Simulation summary

compound, symmetry, case, theory, remark, result
In4Ga2SbP5, C2, -, HSE06, doubtful: it includes the strain energy of another functional's geometry, formation energy -0.3 eV per atom
ScPdSi, -, "(11-20)-cut slab, ~11 Å thick, indexed on the ordered crystal's axes, outermost Pd replaced by Ag", HSEsol, -, calculated band gap 0.0 eV
Sc5CuS8, F-43m, "neutral S vacancy defect (next to 4 Sc), calculated in a cell of 28 atoms", PBEsol, doubtful, net spin moment of the cell 0.106 μB; largest spin moment on one atom 0.017 μB
AgHg2InSe4, I-42m, "neutral H interstitial, vs. pure elements, 32 atoms/cell", vdW-DF3-opt2, doubtful: it includes the strain energy of another functional's geometry, formation energy 1.1 eV
CsCO3, R-3c, "neutral Cs vacancy, 40-atom cell, from the pure elements", WC, doubtful: it includes the strain energy of another functional's geometry, formation energy 3.4 eV
La2Pt2SbP, P3m1, "neutral Sb vacancy, 24-atom cell, from the pure elements", r²SCAN, -, formation energy 2.3 eV
Hf2Si, I4/mcm, -, HSE12s, -, density of states within about 0.4 eV of the Fermi level 0.318 states/eV per atom
Ca4Au3Sb, I4/mmm, -, PBEsol, doubtful, density of states within about 0.4 eV of the Fermi level 0.454 states/eV per atom